r2SCAN+rVV10 predicts that Ag₅SbTe₄ (C2/m) has a nearest neighbours (Ag–Te) of 2.75 Å and a nearest neighbours (Sb–Te) of 3.10 Å.
DFT (r2SCAN) gives Mg3NiGa3 (C2/m) an interband ε2 (0.5 eV) of 73, an interband ε2 (0.75 eV) of 35, an interband ε2 (1 eV) of 29, an interband ε2 (1.25 eV) of 28, an interband ε2 (1.5 eV) of 21 and an interband ε2 (2 eV) of 16.
DFT (r2SCAN) predicts that CuIr₂O₆ (P321) has a magnetisation of 0.30 T and a spin polarisation at Fermi level of 31 %.
DFT (r2SCAN) gives Hf3V8Mo (R3m) a states at the Fermi level per eV per atom of its element (Hf 5d) of 1.25, a states at the Fermi level per eV per atom of its element (V 3d) of 1.29 and a states at the Fermi level per eV per atom of its element (Mo 4d) of 0.66.
r2SCAN shifted to the HSE06 gap predicts that CuF2 (Pbca) has an onset of direct absorption at 1 per μm of 5.02 eV, a calculated onset above band gap of 0.06 eV, an onset of direct absorption at 10 per μm of 5.05 eV, a direct absorption at 589 nm of 0.00 per μm and an efficiency of an ideal solar cell 0.5 μm thick by direct absorption of 0.0 %.
DFT (r2SCAN) predicts that SrNiPtGe₂ (I4̄m2) has a shear modulus of 32.5 GPa, a Young's modulus of 86.0 GPa, a Poisson ratio of 0.32, a density of 8.53 g/cm³, a hydrostatic bulk modulus of 80.0 GPa and a universal anisotropy index of 1.0.
DFT (r2SCAN) predicts that Ca₃Zn₂In₉ (Immm) has a mean Bader charge (Ca) of 1.36 e, a mean Bader charge (Zn) of -0.26 e and a mean Bader charge (In) of -0.40 e.
DFT (r2SCAN) gives Sc₄NiPt₂ (R3̄m) a bulk modulus of 116 GPa.